DFT results

Q: What does r²SCAN (on a learned potential's structure) give for a Σ = 3 (111) boundary in iridium with one Si_Ir per 2× cell at the site of large free volume?
A: The RA is 0.8118 fΩ m².

Task: estimate the PET-MAD (a learned potential) result for a single As hop via Si⁰-Si²⁺-O (Si(110)/SiO2 interface, model A, entry #40, r(Si-Si) = 2.33 Å, θ(Si-O-Si) = 145°, ε = +2.1%, q = +1).
Answer: net energy change on hopping 0.832 eV and Em 1.89 eV